Calculated properties

[DFT-PBEsol] NaBa2O6At in No. 225 (remark: doubtful): mean electronic relative permittivity = 4.037, long-wavelength refractive index (mean over directions) = 2.009
[SG4] RbUO3Cl in No. 11, uniaxially strained by +3% along [100], zero transverse strain: mean electronic relative permittivity = 3.453, long-wavelength refractive index (mean over directions) = 1.858
[DFT-PBEsol] InTaF6 in No. 148: mean electronic relative permittivity = 2.301, long-wavelength refractive index (mean over directions) = 1.517, birefringence (extraordinary less ordinary index) = 0.024
[DFT-PBEsol] MgZn2O3 in No. 156 (remark: doubtful): mean electronic relative permittivity = 4.256, long-wavelength refractive index (mean over directions) = 2.063
[SG4] CH3N3O2Se in P-1: mean electronic relative permittivity = 2.776, long-wavelength refractive index (mean over directions) = 1.666
[DFT-PBEsol] ordered Ga0.5Al0.5P in No. 156, (0001)-plane biaxial strain: +2%, cell clamped out of plane (remark: doubtful): mean electronic relative permittivity = 9.625, long-wavelength refractive index (mean over directions) = 3.102
[AK13] TlZnI3 in No. 12: mean electronic relative permittivity = 4.012, onset of strong absorption (10 per μm) = 4.127 eV, reflectance at 589 nm = 12.54 %, refractive index at 589 nm = 2.096, extinction coefficient at 589 nm = 0.000, refractive index at 193 nm = 1.398
[DFT-PBEsol] B5P2AsSb2 in No. 1, ordered P1 structure with 56% unlike-atom pairs: mean electronic relative permittivity = 10.86, long-wavelength refractive index (mean over directions) = 3.295